Calculated properties

Fe3Ni4 (Immm, no. 71) / r²SCAN / near-Fermi-level density of states (DOS, window half-width ≈ 0.2 eV) 0.725 states/eV per atom / spin polarization ratio near the Fermi energy -61.28 % / maximum local spin moment 3.018 μ_B
Ge2IrMo2Ni (P-4m2, no. 115), (001) face, d_slab = 18.9 Å / BLYP / near-Fermi-level density of states (DOS, window half-width ≈ 0.2 eV) 1.007 states/eV per atom / spin polarization ratio near the Fermi energy 5.61 % / maximum local spin moment 0.768 μ_B
Hf2N6YZr3 (C2/m, no. 12), (100) face, d_slab = 20.6 Å / HSE06 / near-Fermi-level density of states (DOS, window half-width ≈ 0.2 eV) 0.253 states/eV per atom
Cl5CoLa4 (C2/m, no. 12) / GGA-PBEsol / near-Fermi-level density of states (DOS, window half-width ≈ 0.2 eV) 0.501 states/eV per atom / VRH shear modulus G 9.41 GPa / isotropic Young's modulus in the Voigt–Reuss–Hill (VRH) scheme 22.34 GPa / Poisson's ratio (Hill) 0.187 / polycrystalline longitudinal sound velocity 2.331 km/s / polycrystalline shear wave velocity 1.446 km/s
CaNbRh2 (P4/mmm, no. 123), (110) face, d_slab = 11.1 Å / GGA-PBEsol / near-Fermi-level density of states (DOS, window half-width ≈ 0.2 eV) 0.773 states/eV per atom
C2F3Sc4 (P-3m1, no. 164), 2D form, number of layers: 2 / LDA / near-Fermi-level density of states (DOS, window half-width ≈ 0.2 eV) 0.333 states/eV per atom
Mg4Pt3 (R-3m, no. 166), (0001) face, d_slab = 21.2 Å / GGA-PBEsol (remark: doubtful) / near-Fermi-level density of states (DOS, window half-width ≈ 0.2 eV) 0.342 states/eV per atom
Mo2NiRu (I4/mmm, no. 139), (100) face, d_slab = 5.7 Å / rMS-RPBEl / near-Fermi-level density of states (DOS, window half-width ≈ 0.2 eV) 1.005 states/eV per atom
S4V3 (C2/m, no. 12), (110) face, d_slab = 6.1 Å / PBEsol+SOC (remark: not the ground state) / near-Fermi-level density of states (DOS, window half-width ≈ 0.2 eV) 0.622 states/eV per atom / maximum local spin moment 1.207 μ_B / maximum absolute site-resolved orbital moment m_orb 0.015 μ_B
Ge2PtRh (Pmn2_1, no. 31), (010) face, d_slab = 11.1 Å / LDA / near-Fermi-level density of states (DOS, window half-width ≈ 0.2 eV) 0.559 states/eV per atom
MoP4TaW2 (P-6m2, no. 187), (11-20) face, d_slab = 8.1 Å / r²SCAN / near-Fermi-level density of states (DOS, window half-width ≈ 0.2 eV) 0.719 states/eV per atom
As2CoRh (P2_1/m, no. 11) / r2SCAN+rVV10 / near-Fermi-level density of states (DOS, window half-width ≈ 0.2 eV) 0.585 states/eV per atom
ZrVSe4 (P21), (100) surface, 11.1 Å film / HSE06 (remark: doubtful: the cells may differ in a second way, such as a distortion that only some of them made, so their differences needn't come from the stated change) / near-Fermi-level density of states (DOS, window half-width ≈ 0.2 eV) 0.206 states/eV per atom / spin polarization ratio near the Fermi energy 32.39 % / maximum local spin moment 1.597 μ_B
YbH2O2Cl (P21/m), (010) surface, 3.5 Å film / GGA-PBEsol (remark: doubtful: the average over energy may be far from the value at the Fermi level itself, and can even change the other way) / near-Fermi-level density of states (DOS, window half-width ≈ 0.2 eV) 3.249 states/eV per atom
Cu3Ni7 (C2/m, no. 12), (100) face, d_slab = 12.3 Å / HSE06 / near-Fermi-level density of states (DOS, window half-width ≈ 0.2 eV) 0.235 states/eV per atom / spin polarization ratio near the Fermi energy 13.28 % / maximum local spin moment 0.991 μ_B
HfTi4C5 (I4/m) / HSE06 / near-Fermi-level density of states (DOS, window half-width ≈ 0.2 eV) 0.100 states/eV per atom
Ti4Ta2C5 (C2/m), (110) surface, 13.3 Å film / HSE06 / near-Fermi-level density of states (DOS, window half-width ≈ 0.2 eV) 0.268 states/eV per atom
AlGa2Ni2, film with its surfaces parallel to the (11-20) planes, film thickness ~8 Å, plane indexed on the ordered lattice, Sn replacing the outermost Al atoms / LDA / near-Fermi-level density of states (DOS, window half-width ≈ 0.2 eV) 0.419 states/eV per atom
Ir3Rh, film with its surfaces parallel to the (0001) planes, around 11 angstroms thick, outermost iridium swapped out for zinc / HSE06 (remark: doubtful) / near-Fermi-level density of states (DOS, window half-width ≈ 0.2 eV) 0.636 states/eV per atom
YHfNi2Al4 (Amm2), (010) surface, 4.1 Å film / r²SCAN / near-Fermi-level density of states (DOS, window half-width ≈ 0.2 eV) 0.802 states/eV per atom
Al3MnSi2Zr3 (P-62m, no. 189), (10-10) face, d_slab = 17.0 Å / GGA-PBEsol / near-Fermi-level density of states (DOS, window half-width ≈ 0.2 eV) 0.525 states/eV per atom
AuNiPd2 (R-3m, no. 166), (10-10) face, d_slab = 4.0 Å / HSE06 / near-Fermi-level density of states (DOS, window half-width ≈ 0.2 eV) 0.305 states/eV per atom / spin polarization ratio near the Fermi energy -14.00 % / maximum local spin moment 1.487 μ_B
Hf2MgS4 (C2/m, no. 12), (001) face, d_slab = 11.0 Å / HSE06 (remark: doubtful) / near-Fermi-level density of states (DOS, window half-width ≈ 0.2 eV) 0.295 states/eV per atom
AgY3Zn2 (P4/mmm, no. 123), (110) face, d_slab = 10.0 Å / rMS-RPBEl / near-Fermi-level density of states (DOS, window half-width ≈ 0.2 eV) 0.957 states/eV per atom
NbV5W4 (P4/mmm, no. 123), (110) face, d_slab = 4.3 Å / HSE06 / near-Fermi-level density of states (DOS, window half-width ≈ 0.2 eV) 1.025 states/eV per atom
NbO4Sr2 (I4/mmm, no. 139), (100) face, d_slab = 6.0 Å / GGA-PBEsol / near-Fermi-level density of states (DOS, window half-width ≈ 0.2 eV) 0.505 states/eV per atom
Cu3NiSi2Sr2 (P3m1, no. 156), (11-20) face, d_slab = 8.1 Å / r2SCAN+rVV10 / near-Fermi-level density of states (DOS, window half-width ≈ 0.2 eV) 0.449 states/eV per atom
PdNi3B2 (Fmm2) / GGA-PBEsol / near-Fermi-level density of states (DOS, window half-width ≈ 0.2 eV) 0.575 states/eV per atom / VRH shear modulus G 83.20 GPa / isotropic Young's modulus in the Voigt–Reuss–Hill (VRH) scheme 226.0 GPa / Poisson's ratio (Hill) 0.358 / polycrystalline longitudinal sound velocity 6.452 km/s / polycrystalline shear wave velocity 3.032 km/s
BaGa2LaPd2 (P-3m1, no. 164), (11-20) face, d_slab = 4.5 Å / HSE06 (remark: doubtful) / near-Fermi-level density of states (DOS, window half-width ≈ 0.2 eV) 0.751 states/eV per atom
LaO2SbY (I4mm, no. 107), (100) face, d_slab = 3.9 Å / HSE06 / near-Fermi-level density of states (DOS, window half-width ≈ 0.2 eV) 0.352 states/eV per atom
Co2NiSi4Ti2 (P-3m1, no. 164), (11-20) face, d_slab = 3.8 Å / GGA-PBEsol / near-Fermi-level density of states (DOS, window half-width ≈ 0.2 eV) 0.689 states/eV per atom
Ir2CoAl (P3m1), (11-20) surface, 6.8 Å film / r²SCAN / near-Fermi-level density of states (DOS, window half-width ≈ 0.2 eV) 0.841 states/eV per atom / spin polarization ratio near the Fermi energy -7.46 % / maximum local spin moment 1.952 μ_B